DFT results

At the PBEsol level, Gd3ScN (space group Pm-3m) shows a formation energy of -0.61 eV atom⁻¹. According to PET-MAD-S 1.6 (machine-learned potential), Zr2WGe2Si4 (space group C222) has a formation energy of -0.35 eV atom⁻¹. At the LDA level, Au2HgSnS3Te (space group Cm) (remark: doubtful: it includes the strain energy of another functional's geometry) shows a formation energy of -0.10 eV atom⁻¹. According to vdW-DF-C09, MoIr (space group Amm2) (remark: doubtful: it includes the strain energy of another functional's geometry) has a formation energy of -0.21 eV atom⁻¹. At the r²SCAN level, RuAsP (space group Pmn2_1) shows a formation energy of -0.57 eV atom⁻¹. At the HSE06 level, MgAuZn2 (space group I-4m2) (remark: doubtful: it includes the strain energy of another functional's geometry) shows a formation energy of -0.25 eV atom⁻¹. At the PBEsol+SOC level, AuAg (space group Fd-3m) (remark: doubtful: it includes the strain energy of another functional's geometry) shows a formation energy of -0.03 eV atom⁻¹. Experiment gives Ag0.5Au0.5 (alloy, Fm-3m) a formation enthalpy of -0.95 kcal/mol (solid solution). According to PET-OMAD-S+D3(BJ) (machine-learned potential), CaMgAsCl (space group R-3m) has a formation energy of -1.55 eV atom⁻¹. According to PET-MAD-S 1.6 (machine-learned potential), Pd9AlIn2 (space group Immm) has a formation energy of -0.55 eV atom⁻¹. At the SevenNet-0 (machine-learned potential) level, Ag3CuNi2Sn2 (space group Amm2) shows a formation energy of 0.05 eV atom⁻¹. According to vdW-DF-cx, TaNbN2 (space group Pmma) has a formation energy of -1.29 eV atom⁻¹. At the PBEsol+D3(BJ) level, Rb2MgCdAs2 (space group P-4m2) shows a formation energy of -0.65 eV atom⁻¹. At the PBEsol level, Rb4ZnAs2 (space group R-3m) shows a formation energy of -0.40 eV atom⁻¹. At the LDA level, SiGe4C (space group P3m1) shows a formation energy of 0.44 eV atom⁻¹. At the LDA level, HfV2In4 (space group I4/mmm) (remark: doubtful: it includes the strain energy of another functional's geometry) shows a formation energy of 0.06 eV atom⁻¹. According to r2SCAN+D3(BJ)-ATM, Sn2GaO (space group R3m) has a formation energy of -0.34 eV atom⁻¹. At the PBEsol level, Sc2CS (space group R-3m) shows a formation energy of -1.42 eV atom⁻¹. According to r²SCAN, cesium lead trichloride (space group Cmcm) has a formation energy of -1.78 eV atom⁻¹. According to SevenNet-0 (machine-learned potential), Ba5SrZrO8 (space group Immm) has a formation energy of -2.77 eV atom⁻¹. According to optB88-vdW, YAgIn5 (space group P4/mmm) has a formation energy of -0.21 eV atom⁻¹. At the PBEsol level, TiWRu6 (space group P4/mmm) shows a formation energy of -0.10 eV atom⁻¹. According to PET-OMat-S (machine-learned potential), Ca3PCl3 (space group Cmmm) has a formation energy of -2.14 eV atom⁻¹. According to PBEsol, AuCu4 (space group I4/mmm) has a formation energy of 0.01 eV atom⁻¹. According to PBEsol, Mg2TeH2 (space group I4/mmm) has a formation energy of -0.35 eV atom⁻¹. At the PBEsol level, LaPtCu2 (space group R3m) shows a formation energy of -0.45 eV atom⁻¹. According to rev-vdW-DF2, Nb3Mo5 (space group Cmmm) has a formation energy of -0.11 eV atom⁻¹. According to PET-OMat-S (machine-learned potential), Ba4AsBrCl4 (space group Cm) has a formation energy of -2.28 eV atom⁻¹. At the LDA level, TiNb2Si6 (space group C222) (remark: doubtful: it includes the strain energy of another functional's geometry) shows a formation energy of -0.66 eV atom⁻¹. According to AM05, Hf2Mn3Ir (space group R-3m) (remark: not the ground state; doubtful: it includes the strain energy of another functional's geometry) has a formation energy of -0.36 eV atom⁻¹. According to optB86b-vdW, ZrPt2S3Se3 (space group P3m1) has a formation energy of -0.75 eV atom⁻¹. At the SCAN+rVV10 level, Zr6AgIn (space group Pm-3) shows a formation energy of -0.23 eV atom⁻¹. According to PBEsol, Cs2CdSnI6 (space group Fm-3m) has a formation energy of -1.14 eV atom⁻¹.